Calculated properties

crystal & symmetry & method & bulk modulus divided by modulus of rigidity & longitudinal wave speed c$_L$ [km/s] & S-wave velocity V$_S$ [km/s] & average sound speed v$_{avg}$ [km/s] & θ$_{Debye}$ [K] & minimum lattice thermal conductivity κ$_{min}$ [W/(m K)] \\
\hline
CrNaF$_4$ & P2$_1$/c & r²SCAN+U & 2.64 & 4.74 & 2.38 & 2.67 & 343 & 0.99 \\
Fe$_2$Mg$_3$O$_5$ & P$\bar{1}$ & r²SCAN+U & 1.85 & 8.05 & 4.51 & 5.02 & 702 & 2.1 \\